Calculated properties

With DD-r2SCANH, we obtain for NaLiSiS3 (Pna2_1) an excess of the least direct gap over the band gap by DD-r2SCANH of 0.12 eV.

With DD-r2SCANH with spin-orbit coupling, we obtain for RbLa2AsS2 (P-3m1) an excess of the least direct gap over the band gap by DD-r2SCANH of 0.43 eV.

With DD-r2SCANH with spin-orbit coupling, we obtain for wurtzite CdS (P63mc) an excess of the least direct gap over the band gap by DD-r2SCANH of 0.00 eV.

With DD-r2SCANH with spin-orbit coupling, we obtain for CdScInS4 (Imma) an excess of the least direct gap over the band gap by DD-r2SCANH of 0.00 eV.

With DD-r2SCANH, we obtain for MgBe2P2 (P-3m1) an excess of the least direct gap over the band gap by DD-r2SCANH of 2.14 eV.

Calculations on CuScS2 (P3m1) with DD-r2SCANH with spin-orbit coupling yield an excess of the least direct gap over the band gap by DD-r2SCANH of 0.73 eV.

With DD-r2SCANH with spin-orbit coupling, we obtain for ordered Rb0.5Li0.5F (C2/c) an excess of the least direct gap over the band gap by DD-r2SCANH of 0.00 eV.

Calculations on cesium lead triiodide (CsPbI3) (R-3) with DD-r2SCANH with spin-orbit coupling yield an excess of the least direct gap over the band gap by DD-r2SCANH of 0.19 eV.

Calculations on Na2H2S3O10F2 (C2) with DD-r2SCANH yield an excess of the least direct gap over the band gap by DD-r2SCANH of 0.00 eV.

With DD-r2SCANH with spin-orbit coupling, we obtain for ordered Mg0.6Cd0.4S (C2) an excess of the least direct gap over the band gap by DD-r2SCANH of 0.00 eV.

With DD-r2SCANH with spin-orbit coupling, we obtain for NaSr2ReO6 (P21/c) an excess of the least direct gap over the band gap by DD-r2SCANH of 0.11 eV.

Calculations on Pb3Al3SbSi2O14 (P321) with DD-r2SCANH with spin-orbit coupling yield an excess of the least direct gap over the band gap by DD-r2SCANH of 0.23 eV.